Relaxed structures from a DFT study of atomic H adsorbed on Ru(10-15) precovered with 2.2 tmm per nm²

They can include metastable forms and reference structures, such as a clean host or a free molecule. Learned potentials proposed many of the starting structures, and made any amorphous part.

A slab (C12H19Ru80), relaxed in rev-vdW-DF2 with the first 40 atoms held:
111
Lattice="12.5651 0 0 -1.1695 10.7792 0 0 0 22.5" pbc="T T F"
Ru 6.883 0.747 6
Ru 6.591 3.442 6
Ru 6.299 6.136 6
Ru 6.006 8.831 6
Ru 0.308 0.034 6.134
Ru 0.016 2.728 6.134
Ru -0.276 5.423 6.134
Ru -0.569 8.118 6.134
Ru 4.544 1.856 6.804
Ru 4.252 4.551 6.804
Ru 3.96 7.246 6.804
Ru 3.667 9.941 6.804
Ru 10.535 1.143 6.937
Ru 10.242 3.838 6.937
Ru 9.95 6.533 6.937
Ru 9.657 9.227 6.937
Ru 2.498 0.271 7.607
Ru 2.205 2.966 7.607
Ru 1.913 5.661 7.607
Ru 1.621 8.355 7.607
Ru 8.196 2.252 7.741
Ru 7.903 4.947 7.741
Ru 7.611 7.642 7.741
Ru 7.318 10.337 7.741
Ru 0.159 1.381 8.411
Ru -0.134 4.075 8.411
Ru -0.426 6.77 8.411
Ru -0.718 9.465 8.411
Ru 6.149 0.667 8.544
Ru 5.857 3.362 8.544
Ru 5.564 6.057 8.544
Ru 5.272 8.752 8.544
Ru 10.385 2.49 9.214
Ru 10.092 5.185 9.214
Ru 9.8 7.88 9.214
Ru 9.508 10.574 9.214
Ru 3.81 1.777 9.348
Ru 3.518 4.471 9.348
Ru 3.225 7.166 9.348
Ru 2.933 9.861 9.348
Ru 8.335 0.9 10.001
Ru 8.063 3.609 10.019
Ru 7.785 6.28 10.024
Ru 7.469 8.989 10.01
Ru 1.768 0.189 10.122
Ru 1.465 2.894 10.12
Ru 1.173 5.582 10.129
Ru 0.88 8.273 10.127
Ru 5.996 2.01 10.798
Ru 5.704 4.709 10.783
Ru 5.413 7.405 10.794
Ru 5.129 10.1 10.796
Ru 11.975 1.31 10.937
Ru 11.685 3.993 10.927
Ru 11.093 9.381 10.941
Ru 11.382 6.685 10.959
Ru 3.925 0.438 11.637
Ru 3.636 3.121 11.595
Ru 3.34 5.807 11.604
Ru 3.051 8.507 11.631
Ru 9.658 2.369 11.672
Ru 9.038 7.804 11.72
Ru 8.772 10.497 11.7
Ru 9.311 5.075 11.872
Ru 1.568 1.504 12.322
Ru 1.007 6.917 12.337
Ru 0.72 9.649 12.324
Ru 1.325 4.25 12.413
Ru 7.523 0.819 12.471
Ru 7.29 3.498 12.492
Ru 6.952 6.252 12.454
Ru 6.667 8.907 12.486
Ru 11.866 2.641 13.11
Ru 11.636 5.348 13.14
Ru 11.072 10.763 13.122
Ru 11.29 8.077 13.172
Ru 4.43 10.067 13.235
Ru 5.287 1.905 13.255
Ru 4.977 4.637 13.296
Ru 4.702 7.303 13.256
C 8.903 4.534 13.987
H 5.511 8.776 14.086
H 8.109 3.734 14.248
C 2.052 4.304 14.519
H 8.547 5.453 14.483
H 9.673 1.963 14.594
C 10.186 4.074 14.601
H 8.768 8.754 14.561
C 10.507 2.667 14.72
C 9.718 8.247 14.75
C 3.493 4.428 14.826
H 3.868 2.291 14.943
H 1.65 3.361 14.925
H 1.499 5.152 14.948
C 4.389 3.278 14.965
C 4.141 5.717 15.033
H 3.451 6.591 15.037
C 11.067 5.047 15.188
H 9.605 7.243 15.154
C -0.471 8.392 15.208
C 10.826 9.065 15.162
C 10.694 10.518 15.185
H 10.85 0.088 15.416
H 0.428 8.997 15.36
H 11.16 2.42 15.572
H 10.624 5.947 15.612
H -0.416 7.386 15.627
H 0.074 0.271 15.751
H 5.151 3.335 15.753
H 11.892 4.644 15.79
H 4.921 5.782 15.799

A slab (C12H19Ru80), relaxed in rev-vdW-DF2 with the first 40 atoms held:
111
Lattice="12.5651 0 0 -1.1695 10.7792 0 0 0 22.5" pbc="T T F"
Ru 6.883 0.747 6
Ru 6.591 3.442 6
Ru 6.299 6.136 6
Ru 6.006 8.831 6
Ru 0.308 0.034 6.134
Ru 0.016 2.728 6.134
Ru -0.276 5.423 6.134
Ru -0.569 8.118 6.134
Ru 4.544 1.856 6.804
Ru 4.252 4.551 6.804
Ru 3.96 7.246 6.804
Ru 3.667 9.941 6.804
Ru 10.535 1.143 6.937
Ru 10.242 3.838 6.937
Ru 9.95 6.533 6.937
Ru 9.657 9.227 6.937
Ru 2.498 0.271 7.607
Ru 2.205 2.966 7.607
Ru 1.913 5.661 7.607
Ru 1.621 8.355 7.607
Ru 8.196 2.252 7.741
Ru 7.903 4.947 7.741
Ru 7.611 7.642 7.741
Ru 7.318 10.337 7.741
Ru 0.159 1.381 8.411
Ru -0.134 4.075 8.411
Ru -0.426 6.77 8.411
Ru -0.718 9.465 8.411
Ru 6.149 0.667 8.544
Ru 5.857 3.362 8.544
Ru 5.564 6.057 8.544
Ru 5.272 8.752 8.544
Ru 10.385 2.49 9.214
Ru 10.092 5.185 9.214
Ru 9.8 7.88 9.214
Ru 9.508 10.574 9.214
Ru 3.81 1.777 9.348
Ru 3.518 4.471 9.348
Ru 3.225 7.166 9.348
Ru 2.933 9.861 9.348
Ru 8.346 0.908 10.007
Ru 8.055 3.597 10.014
Ru 7.765 6.292 10.008
Ru 7.473 8.993 10.007
Ru 1.766 0.192 10.121
Ru 1.479 2.878 10.117
Ru 1.182 5.585 10.126
Ru 0.889 8.27 10.127
Ru 6.002 2.016 10.772
Ru 5.708 4.707 10.771
Ru 5.419 7.409 10.791
Ru 5.13 10.099 10.792
Ru 11.971 1.288 10.917
Ru 11.683 4.014 10.927
Ru 11.094 9.372 10.944
Ru 11.384 6.686 10.964
Ru 3.916 0.44 11.636
Ru 3.643 3.123 11.615
Ru 3.345 5.806 11.628
Ru 3.052 8.512 11.649
Ru 9.647 2.406 11.712
Ru 9.335 5.1 11.729
Ru 9.027 7.793 11.72
Ru 8.756 10.507 11.716
Ru 1.571 1.511 12.319
Ru 1.307 4.222 12.338
Ru 1.021 6.948 12.321
Ru 0.712 9.639 12.319
Ru 6.961 6.226 12.449
Ru 7.555 0.8 12.454
Ru 7.278 3.519 12.516
Ru 6.697 8.917 12.48
Ru 11.844 2.619 13.102
Ru 11.061 10.76 13.109
Ru 11.656 5.324 13.162
Ru 4.728 7.312 13.226
Ru 11.274 8.066 13.169
Ru 4.428 10.042 13.225
Ru 5.259 1.896 13.253
Ru 4.957 4.67 13.255
H 5.537 8.782 14.081
H 1.74 4.404 14.473
C 7.754 3.618 14.634
C 0.798 4.996 14.601
H 8.703 8.566 14.552
C 9.688 8.13 14.743
H 8.165 4.614 14.836
H 8.455 2.805 14.862
H 1.019 5.985 15.018
C 6.387 3.425 15.081
C -0.342 4.242 15.105
H 9.662 7.107 15.113
C 10.735 9.024 15.145
C 10.538 10.468 15.138
C 12.255 2.797 15.175
C 11.021 5.009 15.244
C -0.516 8.443 15.202
H 10.671 0.014 15.3
C 5.881 2.084 15.285
C 5.548 4.586 15.299
H 0.669 2.363 15.408
H 0.334 9.115 15.353
H 6.63 1.329 15.549
H 10.103 4.467 15.477
H 6.074 5.5 15.599
H 12.431 0.246 15.744
H 11.433 2.347 15.745
H 11.102 5.982 15.728
H -0.392 7.464 15.665
H 4.957 2.006 15.877
H 4.626 4.407 15.871

A slab (C12H19Ru80), relaxed in rev-vdW-DF2 with the first 40 atoms held:
111
Lattice="12.5651 0 0 -1.1695 10.7792 0 0 0 22.5" pbc="T T F"
Ru 6.883 0.747 6
Ru 6.591 3.442 6
Ru 6.299 6.136 6
Ru 6.006 8.831 6
Ru 0.308 0.034 6.134
Ru 0.016 2.728 6.134
Ru -0.276 5.423 6.134
Ru -0.569 8.118 6.134
Ru 4.544 1.856 6.804
Ru 4.252 4.551 6.804
Ru 3.96 7.246 6.804
Ru 3.667 9.941 6.804
Ru 10.535 1.143 6.937
Ru 10.242 3.838 6.937
Ru 9.95 6.533 6.937
Ru 9.657 9.227 6.937
Ru 2.498 0.271 7.607
Ru 2.205 2.966 7.607
Ru 1.913 5.661 7.607
Ru 1.621 8.355 7.607
Ru 8.196 2.252 7.741
Ru 7.903 4.947 7.741
Ru 7.611 7.642 7.741
Ru 7.318 10.337 7.741
Ru 0.159 1.381 8.411
Ru -0.134 4.075 8.411
Ru -0.426 6.77 8.411
Ru -0.718 9.465 8.411
Ru 6.149 0.667 8.544
Ru 5.857 3.362 8.544
Ru 5.564 6.057 8.544
Ru 5.272 8.752 8.544
Ru 10.385 2.49 9.214
Ru 10.092 5.185 9.214
Ru 9.8 7.88 9.214
Ru 9.508 10.574 9.214
Ru 3.81 1.777 9.348
Ru 3.518 4.471 9.348
Ru 3.225 7.166 9.348
Ru 2.933 9.861 9.348
Ru 8.349 0.909 10.009
Ru 8.05 3.598 10.004
Ru 7.762 6.293 10.006
Ru 7.467 8.988 10.011
Ru 1.755 0.193 10.116
Ru 1.471 2.884 10.121
Ru 1.183 5.587 10.116
Ru 0.898 8.273 10.124
Ru 6.014 2.014 10.785
Ru 5.708 4.701 10.784
Ru 5.413 7.409 10.784
Ru 5.13 10.101 10.779
Ru 11.69 3.972 10.922
Ru 11.384 6.701 10.916
Ru 11.094 9.392 10.941
Ru 11.967 1.301 10.963
Ru 3.915 0.415 11.635
Ru 3.637 3.113 11.604
Ru 3.341 5.812 11.628
Ru 9.617 2.409 11.736
Ru 9.354 5.106 11.708
Ru 9.051 7.785 11.709
Ru 3.063 8.499 11.654
Ru 8.74 10.489 11.715
Ru 1.611 1.518 12.315
Ru 1.308 4.241 12.332
Ru 0.981 6.94 12.32
Ru 0.719 9.597 12.316
Ru 6.984 6.241 12.44
Ru 7.551 0.812 12.459
Ru 7.29 3.541 12.527
Ru 6.677 8.905 12.465
Ru 11.546 5.37 13.094
Ru 11.361 8.033 13.112
Ru 5.268 1.856 13.238
Ru 11.936 2.686 13.155
Ru 4.428 10.066 13.243
Ru 10.987 10.706 13.168
Ru 5.007 4.655 13.306
Ru 4.723 7.293 13.252
H 4.626 8.691 14.378
H 1.697 4.128 14.527
H 8.56 9.633 14.496
C 0.9 3.355 14.648
C 7.523 3.859 14.687
C 9.414 10.286 14.704
H 8.242 4.665 14.884
H 10.309 0.495 15.065
H 1.306 2.431 15.072
H 7.888 2.889 15.054
C 5.154 3.109 15.054
C -0.387 3.856 15.111
C 6.149 4.168 15.112
C 10.764 8.206 15.132
C 10.628 9.656 15.137
H 5.573 2.068 15.248
C 11.154 2.854 15.197
C 11.907 5.274 15.182
C -0.793 10.522 15.221
C 5.655 5.5 15.297
H 9.827 7.654 15.283
H 10.128 3.187 15.369
H 0.2 5.902 15.447
H 6.386 6.309 15.382
H 0.185 10.064 15.396
H 4.211 3.252 15.594
H 0.257 0.722 15.684
H 11.411 1.917 15.69
H 10.99 5.54 15.723
H 11.589 7.826 15.747
H 4.749 5.64 15.895

A slab (C12H19Ru80), relaxed in rev-vdW-DF2 with the first 40 atoms held:
111
Lattice="12.5651 0 0 -1.1695 10.7792 0 0 0 22.5" pbc="T T F"
Ru 6.883 0.747 6
Ru 6.591 3.442 6
Ru 6.299 6.136 6
Ru 6.006 8.831 6
Ru 0.308 0.034 6.134
Ru 0.016 2.728 6.134
Ru -0.276 5.423 6.134
Ru -0.569 8.118 6.134
Ru 4.544 1.856 6.804
Ru 4.252 4.551 6.804
Ru 3.96 7.246 6.804
Ru 3.667 9.941 6.804
Ru 10.535 1.143 6.937
Ru 10.242 3.838 6.937
Ru 9.95 6.533 6.937
Ru 9.657 9.227 6.937
Ru 2.498 0.271 7.607
Ru 2.205 2.966 7.607
Ru 1.913 5.661 7.607
Ru 1.621 8.355 7.607
Ru 8.196 2.252 7.741
Ru 7.903 4.947 7.741
Ru 7.611 7.642 7.741
Ru 7.318 10.337 7.741
Ru 0.159 1.381 8.411
Ru -0.134 4.075 8.411
Ru -0.426 6.77 8.411
Ru -0.718 9.465 8.411
Ru 6.149 0.667 8.544
Ru 5.857 3.362 8.544
Ru 5.564 6.057 8.544
Ru 5.272 8.752 8.544
Ru 10.385 2.49 9.214
Ru 10.092 5.185 9.214
Ru 9.8 7.88 9.214
Ru 9.508 10.574 9.214
Ru 3.81 1.777 9.348
Ru 3.518 4.471 9.348
Ru 3.225 7.166 9.348
Ru 2.933 9.861 9.348
Ru 8.339 0.91 10.003
Ru 8.053 3.599 10.012
Ru 7.758 6.288 10.003
Ru 7.457 8.988 10.001
Ru 1.762 0.19 10.122
Ru 1.472 2.887 10.124
Ru 1.177 5.582 10.118
Ru 0.891 8.275 10.125
Ru 5.999 2.019 10.777
Ru 5.708 4.704 10.777
Ru 5.415 7.416 10.792
Ru 5.128 10.094 10.791
Ru 11.981 1.283 10.923
Ru 11.68 3.993 10.892
Ru 11.394 6.707 10.923
Ru 11.093 9.382 10.944
Ru 3.911 0.433 11.642
Ru 3.634 3.126 11.62
Ru 3.339 5.803 11.641
Ru 3.052 8.508 11.645
Ru 9.64 2.405 11.728
Ru 9.347 5.106 11.729
Ru 9.052 7.786 11.691
Ru 8.756 10.503 11.694
Ru 1.575 1.502 12.326
Ru 0.988 6.954 12.324
Ru 0.67 9.611 12.341
Ru 1.269 4.226 12.387
Ru 7.543 0.808 12.453
Ru 7.303 3.515 12.521
Ru 6.957 6.222 12.45
Ru 6.78 8.919 12.518
Ru 11.808 2.634 13.103
Ru 11.519 5.347 13.101
Ru 11.282 8.035 13.121
Ru 10.988 10.739 13.119
Ru 5.256 1.9 13.249
Ru 4.711 7.31 13.237
Ru 4.419 10.036 13.239
Ru 4.979 4.672 13.253
H 4.716 8.686 14.408
C 1.668 4.245 14.543
C 7.803 9.025 14.511
C 7.833 3.563 14.634
C 9.238 9.181 14.737
H 2.312 3.386 14.773
H 2.14 5.207 14.783
H 8.491 2.712 14.851
H 8.307 4.527 14.855
C 10.085 8.023 14.899
H 7.437 8.073 14.924
H 7.24 9.872 14.929
C 9.817 10.494 14.899
C 0.283 4.11 14.973
H 10.276 0.533 15.053
C 6.455 3.422 15.069
H 9.566 7.071 15.053
C -0.276 2.79 15.178
C -0.524 5.296 15.171
C 5.899 2.099 15.271
C 5.646 4.606 15.276
H 6.621 1.32 15.547
H 0.44 2.013 15.465
H 0.029 6.2 15.452
H 6.196 5.513 15.556
H 10.937 8.172 15.587
H 10.681 10.531 15.587
H 11.347 2.751 15.743
H 11.114 5.153 15.744
H 4.975 2.056 15.867
H 4.729 4.46 15.867

A slab (C12H19Ru80), relaxed in rev-vdW-DF2 with the first 40 atoms held:
111
Lattice="12.5651 0 0 -1.1695 10.7792 0 0 0 22.5" pbc="T T F"
Ru 6.883 0.747 6
Ru 6.591 3.442 6
Ru 6.299 6.136 6
Ru 6.006 8.831 6
Ru 0.308 0.034 6.134
Ru 0.016 2.728 6.134
Ru -0.276 5.423 6.134
Ru -0.569 8.118 6.134
Ru 4.544 1.856 6.804
Ru 4.252 4.551 6.804
Ru 3.96 7.246 6.804
Ru 3.667 9.941 6.804
Ru 10.535 1.143 6.937
Ru 10.242 3.838 6.937
Ru 9.95 6.533 6.937
Ru 9.657 9.227 6.937
Ru 2.498 0.271 7.607
Ru 2.205 2.966 7.607
Ru 1.913 5.661 7.607
Ru 1.621 8.355 7.607
Ru 8.196 2.252 7.741
Ru 7.903 4.947 7.741
Ru 7.611 7.642 7.741
Ru 7.318 10.337 7.741
Ru 0.159 1.381 8.411
Ru -0.134 4.075 8.411
Ru -0.426 6.77 8.411
Ru -0.718 9.465 8.411
Ru 6.149 0.667 8.544
Ru 5.857 3.362 8.544
Ru 5.564 6.057 8.544
Ru 5.272 8.752 8.544
Ru 10.385 2.49 9.214
Ru 10.092 5.185 9.214
Ru 9.8 7.88 9.214
Ru 9.508 10.574 9.214
Ru 3.81 1.777 9.348
Ru 3.518 4.471 9.348
Ru 3.225 7.166 9.348
Ru 2.933 9.861 9.348
Ru 8.346 0.901 10.01
Ru 8.041 3.598 10
Ru 7.769 6.304 10.02
Ru 7.491 8.976 10.027
Ru 1.755 0.189 10.123
Ru 1.478 2.885 10.123
Ru 1.172 5.59 10.12
Ru 0.885 8.275 10.131
Ru 6.009 2.015 10.793
Ru 5.701 4.708 10.797
Ru 5.411 7.403 10.784
Ru 5.118 10.096 10.787
Ru 11.972 1.296 10.942
Ru 11.682 4.005 10.937
Ru 11.392 6.688 10.926
Ru 11.088 9.379 10.957
Ru 3.921 0.418 11.627
Ru 3.631 3.131 11.638
Ru 3.344 5.813 11.598
Ru 3.053 8.512 11.607
Ru 9.658 2.414 11.691
Ru 9.365 5.064 11.672
Ru 8.748 10.502 11.721
Ru 9.014 7.771 11.876
Ru 1.598 1.568 12.324
Ru 1.274 4.201 12.323
Ru 0.714 9.612 12.334
Ru 1.031 6.948 12.411
Ru 7.536 0.81 12.493
Ru 7.235 3.512 12.49
Ru 6.998 6.186 12.491
Ru 6.651 8.958 12.456
Ru 11.951 2.678 13.124
Ru 11.574 5.337 13.109
Ru 11.339 8.043 13.14
Ru 5.296 1.937 13.223
Ru 10.999 10.773 13.173
Ru 4.978 4.621 13.257
Ru 4.687 7.328 13.294
Ru 4.399 10.023 13.251
H 7.141 2.134 13.81
C 8.612 7.223 13.987
H 7.817 6.424 14.247
C 1.754 7.044 14.515
H 8.253 8.143 14.482
H 9.651 0.671 14.562
H 9.384 4.654 14.595
C 9.894 6.765 14.601
C 10.217 5.359 14.721
C 10.601 0.163 14.752
C 3.197 7.167 14.819
H 1.348 6.109 14.937
H 1.205 7.9 14.934
H 3.56 5.03 14.965
C 4.084 6.015 14.982
C 3.849 8.46 15.005
H 3.152 9.33 15.013
C 0.413 0.303 15.207
C 11.711 0.978 15.164
C 11.581 2.431 15.188
C 10.773 7.74 15.188
H 9.317 9.938 15.153
H 1.313 0.906 15.358
H 10.568 2.781 15.422
H 10.87 5.113 15.575
H 10.329 8.639 15.615
H -0.704 10.076 15.627
H -0.206 2.963 15.751
H 4.846 6.075 15.768
H 11.601 7.339 15.788
H 4.626 8.534 15.775

A slab (C12H18Ru80), relaxed in rev-vdW-DF2 with the first 40 atoms held:
110
Lattice="12.5651 0 0 -1.1695 10.7792 0 0 0 22.5" pbc="T T F"
Ru 6.883 0.747 6
Ru 6.591 3.442 6
Ru 6.299 6.136 6
Ru 6.006 8.831 6
Ru 0.308 0.034 6.134
Ru 0.016 2.728 6.134
Ru -0.276 5.423 6.134
Ru -0.569 8.118 6.134
Ru 4.544 1.856 6.804
Ru 4.252 4.551 6.804
Ru 3.96 7.246 6.804
Ru 3.667 9.941 6.804
Ru 10.535 1.143 6.937
Ru 10.242 3.838 6.937
Ru 9.95 6.533 6.937
Ru 9.657 9.227 6.937
Ru 2.498 0.271 7.607
Ru 2.205 2.966 7.607
Ru 1.913 5.661 7.607
Ru 1.621 8.355 7.607
Ru 8.196 2.252 7.741
Ru 7.903 4.947 7.741
Ru 7.611 7.642 7.741
Ru 7.318 10.337 7.741
Ru 0.159 1.381 8.411
Ru -0.134 4.075 8.411
Ru -0.426 6.77 8.411
Ru -0.718 9.465 8.411
Ru 6.149 0.667 8.544
Ru 5.857 3.362 8.544
Ru 5.564 6.057 8.544
Ru 5.272 8.752 8.544
Ru 10.385 2.49 9.214
Ru 10.092 5.185 9.214
Ru 9.8 7.88 9.214
Ru 9.508 10.574 9.214
Ru 3.81 1.777 9.348
Ru 3.518 4.471 9.348
Ru 3.225 7.166 9.348
Ru 2.933 9.861 9.348
Ru 8.338 0.91 10.004
Ru 8.052 3.6 10.014
Ru 7.756 6.289 10.004
Ru 7.46 8.989 10.001
Ru 1.766 0.191 10.123
Ru 1.472 2.886 10.123
Ru 1.181 5.58 10.12
Ru 0.891 8.275 10.124
Ru 5.998 2.02 10.78
Ru 5.707 4.702 10.781
Ru 5.416 7.417 10.795
Ru 5.128 10.092 10.792
Ru 11.981 1.282 10.924
Ru 11.679 3.993 10.893
Ru 11.392 6.707 10.923
Ru 11.093 9.383 10.946
Ru 3.631 3.127 11.621
Ru 3.342 5.81 11.649
Ru 3.915 0.429 11.652
Ru 9.639 2.405 11.728
Ru 9.346 5.106 11.729
Ru 9.054 7.787 11.692
Ru 3.048 8.508 11.65
Ru 8.757 10.503 11.694
Ru 1.579 1.501 12.324
Ru 0.987 6.953 12.325
Ru 0.671 9.611 12.343
Ru 1.268 4.226 12.385
Ru 6.96 6.221 12.45
Ru 7.547 0.809 12.45
Ru 7.303 3.514 12.525
Ru 6.767 8.918 12.528
Ru 11.807 2.634 13.103
Ru 11.517 5.347 13.102
Ru 11.281 8.036 13.121
Ru 10.986 10.738 13.121
Ru 4.716 7.339 13.216
Ru 4.431 10.01 13.217
Ru 5.253 1.9 13.253
Ru 4.977 4.673 13.257
C 1.664 4.244 14.542
C 7.774 9.017 14.531
C 7.84 3.563 14.637
C 9.213 9.176 14.739
H 2.307 3.385 14.773
H 2.135 5.205 14.783
H 8.499 2.712 14.851
H 8.314 4.528 14.856
C 10.064 8.02 14.89
C 9.794 10.49 14.888
H 10.256 0.532 15.041
C 0.278 4.106 14.974
H 9.549 7.066 15.043
H 7.419 8.065 14.951
H 7.219 9.866 14.958
C 6.464 3.422 15.072
C -0.279 2.786 15.178
C -0.53 5.292 15.172
C 5.905 2.099 15.274
C 5.652 4.605 15.28
H 6.63 1.322 15.548
H 0.439 2.01 15.465
H 0.021 6.196 15.455
H 6.205 5.509 15.562
H 10.918 8.169 15.576
H 10.66 10.527 15.574
H 11.344 2.745 15.743
H 11.107 5.146 15.744
H 4.985 2.057 15.875
H 4.738 4.457 15.875
